BCl2F + HF → BClF2 + HCl protolysis transition state in the gas phase, singlet path
functional: ωB97X-D3(BJ)
absolute frequency of the imaginary mode: 937 cm⁻¹
q_Hirshfeld (first reactant fragment): -0.10 e

transition state for the gas-phase abstraction reaction SnCl2 + GeH3 → SnCl + GeH3Cl, doublet path
functional: ωB97X-D3(BJ)
absolute frequency of the imaginary mode: 202 cm⁻¹
Sn–Ge distance for the extra bond between the two reactants: 2.95 angstrom
Mayer bond index of the additional Sn–Ge bond joining the two reactants: 0.49
q_Hirshfeld (first reactant fragment): -0.13 e
Nα − Nβ on the first reactant fragment: 0.71

transition state of the gas-phase protolysis Rh(C2H4)2Cp + CH3CH2OH → Rh(CH3CH2O)(C2H4)2 + CpH, singlet path
functional: ωB97X-D3(BJ)
absolute frequency of the imaginary mode: 599 cm⁻¹
q_Hirshfeld (first reactant fragment): 0.14 e

second transition structure for Ti-N bond cleavage by H2SO4 in aqueous solution, Ti(OH)3-NHTi(OH)3 cluster for the oxidised surface of a nitride of Ti, 3 further explicit waters, etchant at 1 mol/L, its parts already together, a path on which the metal first binds the new group; at this point: Ti-O forms
functional: B3LYP-D4/C-PCM
imaginary-mode frequency νi (magnitude): 125 cm⁻¹

transition state of the gas-phase oxygen transfer NbHCp2 + N2O → NbH(O)Cp2 + N2, triplet path
functional: ωB97X-D3(BJ)
absolute frequency of the imaginary mode: 593 cm⁻¹
q_Hirshfeld (first reactant fragment): 0.38 e
Nα − Nβ on the first reactant fragment: 0.99

transition state for the oxidative addition reaction RuCl4 + N2H4 → Ru(NH2)2Cl4 in the gas phase, triplet path, step 2 of 2
functional: ωB97X-D3(BJ)
remark: spin-contaminated
absolute frequency of the imaginary mode: 401 cm⁻¹
Cl–N distance for the extra bond between the two reactants: 4.02 angstrom
Mayer bond index of the additional Cl–N bond joining the two reactants: 0.13
q_Hirshfeld (first reactant fragment): -0.37 e
Nα − Nβ on the first reactant fragment: 1.61

the transition state of the gas-phase protolysis MoCl4 + HBr → MoBrCl3 + HCl, triplet path
functional: ωB97X-D3(BJ)
absolute frequency of the imaginary mode: 183 cm⁻¹
q_Hirshfeld (first reactant fragment): 0.12 e
Nα − Nβ on the first reactant fragment: 1.89

transition state of the gas-phase protolysis Ir(CH2CHCHCH2)Cp + N2H4 → Ir(CH2CHCHCH2)(NH2NH) + CpH, singlet path
functional: ωB97X-D3(BJ)
absolute frequency of the imaginary mode: 1525 cm⁻¹
q_Hirshfeld (first reactant fragment): -0.22 e

transition state of the gas-phase ligand exchange Pt(CH3)3Cp + GeH4 → PtH(CH3)2Cp + GeH3CH3, singlet path
functional: ωB97X-D3(BJ)
absolute frequency of the imaginary mode: 77 cm⁻¹
Pt–Ge distance for the extra bond between the two reactants: 2.49 angstrom
Mayer bond index of the additional Pt–Ge bond joining the two reactants: 0.57
q_Hirshfeld (first reactant fragment): -0.07 e

the transition state of the gas-phase protolysis Nb(OH)F4 + H2O → Nb(OH)2F3 + HF, singlet path
functional: ωB97X-D3(BJ)
absolute frequency of the imaginary mode: 154 cm⁻¹
q_Hirshfeld (first reactant fragment): -0.01 e

Ta(NH2)Br4 + NH3 → Ta(NH2)2Br3 + HBr protolysis transition state in the gas phase, singlet path, step 1 of 2
functional: ωB97X-D3(BJ)
absolute frequency of the imaginary mode: 79 cm⁻¹
q_Hirshfeld (first reactant fragment): -0.21 e

transition state of the gas-phase reaction Mo(cyclo[CH2CHCHCHCHCHCH])(CO)2 + Si(NH2)(OSiH3)3 → MoH(NHSi(OSiH3)3)(cyclo[CH2CHCHCHCHCHCH])(CO)2, singlet path; second reactant: a molecular model of an amino group on oxide; surface modeled: silicon oxynitride
functional: ωB97X-D3(BJ)
absolute frequency of the imaginary mode: 982 cm⁻¹
C–H distance for the extra bond between the two reactants: 1.61 angstrom
Mayer bond index of the additional C–H bond joining the two reactants: 0.23
q_Hirshfeld (first reactant fragment): 0.26 e